Computed values

crystal	case	functional	remark	O 1s BE shift vs. the same atom without the defect [eV]	O 1s ΔBE, initial-state part (with defect minus without, same atom) [eV]	O 1s ΔBE, final-state part (with defect minus without, same atom) [eV]
amorphous InGaZn4O7 capped with amorphous Al2O3	O atom (bonded to 1 H at 0.96 Å, 2 Zn at 1.96 to 2.09 Å and 1 In at 2.22 Å; bonded to the added H; 2.9 Å into the amorphous InGaZn4O7 from the interface) at Si on Zn's site with added H (charge +3; 2.3 Å into the amorphous InGaZn4O7 from the interface) in a stack	PBEsol ΔSCF on HSE06 geometries	atoms' shifts narrowly missed their lab check; one small model of the interface; includes a wider rearrangement of the stack	2.46	1.64	0.82